When N on Se's site in Mg2CdSe3 [Cc] (site 4a at 0.37 0.26 0.63, in the growth that favours it most) is calculated with r2SCAN+rVV10 with HSE06 band edges, the E_form at the VBM (q = +3) is 3.27 eV, the E_form at the VBM (q = +2) is 2.89 eV, the E_form at the VBM (q = +1) is 2.94 eV, the E_form at the VBM (q = 0) is 3.00 eV and the E_form at the VBM (q = -1) is 3.74 eV.
We ran HSE on the Ga–Si complex (Ga_Ge–Si_Ge) in germanium and found that its association energy (Ga_Ge′ + Si_Ge^{×} -> (Ga_Ge-Si_Ge)′, positive = bound) is -0.02 eV.
We ran r2SCAN with HSE06 band edges on Fe at the Si position (Fe_Si) in benitoite-type BaO9Si4 (2c position, (x, y, z) = (1/3, 2/3, 0)) and found that its full width at half maximum of the emission band at 300 K for electron capture at charge +1 is 0.68 eV.
We ran HSE on the Be–Ge complex (Be_Si–Ge_Si) in 4H-silicon carbide [P63mc] (remark: shallow levels aren't counted) and found that its highest stable charge state is 0 e and its q_min (most negative stable charge) is -2 e.
When a neutral vacant S site (Va_S) in Ge2S4Si [P21/c] (lattice site 4e, (x, y, z) = (0.07, 0.19, 0.6), at the S-rich chemical potential) is calculated with r2SCAN+rVV10, the formation energy E_f is 2.12 eV.
We ran r2SCAN with HSE06 band edges on interstitial H in BaMg(CO3)2 [R-3c] (remark: further charges may be stable) and found that its trap level Et − Ev (+/-) is 3.19 eV and its trap depth Ec − Et (+/-) is 3.09 eV.
When Mg migration by the vacancy mechanism in LaMg9Rh3 [C2/m] (path: the easiest) is calculated with r2SCAN on a learned potential's paths, the diffusion energy barrier is 0.50 eV.
When Sn at the As position (Sn_As) in AsRuTa [F-43m] is calculated with r2SCAN with HSE06 band edges, the trap level Et − Ev (0/-) is 0.01 eV and the trap depth Ec − Et (0/-) is 1.32 eV.
When the (111) surface plane of Ag2InMg [Fm-3m] (outermost layer a half layer of Ag, subsurface Mg and, on the other side, outermost layer a half layer of Ag, subsurface In) is calculated with r²SCAN, the surface energy γ̄ (mean of top and bottom surfaces) is 0.97 J m⁻² and the mean tensile surface stress τ (in-plane average) is 1.1 N/m.
When the (001) surface of BaSrSn [Pnma] (ending in Ba over Sn, from the bulk band edges) is calculated with HSE, the ionization potential (IP) is 2.34 eV.
We ran HSE06 on a learned potential's paths on Se migration by the vacancy mechanism in Mg5TeSe4 [I-4m2] (charge: -2, path: the easiest) and found that its diffusion energy barrier is 1.23 eV.
When the (111) surface plane of half-Heusler BiRhZr (outermost layer Zr, subsurface Rh, from the bulk band edges) is calculated with HSE, the ionization potential (IP) is 3.80 eV.